With LDA, we obtain for Sc2Pd3Au4 [C2/m] an electronic density of states near the Fermi level (within about 0.2 eV) of 0.510 states/eV per atom.
Calculations on AlPdMg4 [No. 97] with HSE06 yield an electronic density of states near the Fermi level (within about 0.2 eV) of 0.269 states/eV per atom.